First-principles data

With DFT (r2SCAN), we obtain for an O atom (bonded to 1 In, 1 Ga and 1 Zn; 2.71 Å from the defect) at interstitial H (charge -1; as H on metal; nearest metals In at 1.8 Å, In at 2.0 Å, Ga at 3.0 Å, Ga at 3.0 Å and In at 3.1 Å) in amorphous InGaZnO4 (remark: such values missed their lab check; a learned potential made the glass; usually not the lowest form at this charge; includes a lasting rearrangement of the glass; the sign means little, as η is near 1) an electric quadrupole coupling constant C_Q of the O-17 nucleus of 4.59 MHz and an asymmetry parameter η of the electric field gradient tensor of 0.96.